Simulation summary

With r²SCAN+rVV10, we obtain for Cs$_4$NaCe$_3$Se$_8$ (space group R-3m, No. 166) an average Bader volume of Cs of 38.3 Å3, an average Bader volume of Na of 9.8 Å3, an average Bader volume of Ce of 20.4 Å3 and an average Bader volume of Se of 39.3 Å3. With r²SCAN, we obtain for AgSb (space group P-1, No. 2) an average Bader volume of Ag of 21.0 Å3 and an average Bader volume of Sb of 27.2 Å3. Calculations on Li2Fe3SbO8 (space group P63mc) with r²SCAN+U yield an average Bader volume of Li of 3.0 Å3, an average Bader volume of Fe of 7.6 Å3, an average Bader volume of Sb of 9.3 Å3 and an average Bader volume of O of 13.6 Å3. Calculations on Ca$_2$Pd$_6$Te (space group C2/m, No. 12) with r²SCAN yield an average Bader volume of Ca of 13.6 Å3, an average Bader volume of Pd of 20.5 Å3 and an average Bader volume of Te of 22.8 Å3.